DFT results

RPBE run on titanium at the Σ9 (221)[11̄0] symmetric tilt grain boundary in bcc molybdenum, 1 solute atom per 0.89 nm² (remark: the same calculation in r2SCAN missed its lab check) finished: min E_seg vs. substitutional solute in bulk Mo (E_seg < 0: segregation favored) = -0.27 eV